Compound, Case, Method, Remark, Result
α-cristobalite SiO2(101) with 4.9 single silanols per nm², "reaction O-SiH2I* + OH → O-SiHI* + H2O (hydrogen abstraction by a radical; following O-H* + SiH2I2 → O-SiH2I* + HI; the grafted Si is bonded to one O of the surface), 1.63 nm² cell", transition-state theory on HSE06-D3(BJ)//r2SCAN+rVV10 with a ωB97M-V cluster correction, not checked against measurements; a lower path may exist; depends by tenths of an eV on whether the radical is hydrogen-bonded; depends on whether the radical takes a hydrogen bond; the saddle may be that of another motion, base-10 logarithm of the forward reaction rate constant (s⁻¹) from the adsorbed complex at 400 °C 12.0
β-phase Si3N4(0001) at coverages of 6.0 NH2 nm⁻² and 6.0 NH nm⁻², "reaction N-H* + B(NMe2)3 → N-B(NMe2)2* + HNMe2 (first ligand exchange), slab area 1.50 nm² per cell", transition-state theory on HSE06-D3(BJ)//r2SCAN+rVV10, r2SCAN+rVV10 missed its lab check on barriers, base-10 logarithm of the forward reaction rate constant (s⁻¹) from the adsorbed complex at 100 °C -15.0; base-10 logarithm of the forward reaction rate constant (s⁻¹) from the adsorbed complex at 200 °C -9.3; base-10 logarithm of the forward reaction rate constant (s⁻¹) from the adsorbed complex at 300 °C -5.5; base-10 logarithm of the forward reaction rate constant (s⁻¹) from the adsorbed complex at 400 °C -2.9